Calculated properties

HfCu2Si2 in I4/mmm
functional: DFT (PBEsol)
lowest optical phonon frequency at Γ (imaginary shown as negative): 136.9 cm⁻¹

ordered W$_{0.625}$Mo$_{0.375}$ in P4/mmm, tetragonal, neutral W vacancy (site 2 of 3), 32-atom supercell, Mo-rich conditions
functional: optB88-vdW
remark: doubtful: it includes the strain energy of another functional's geometry
formation enthalpy: 2.96 eV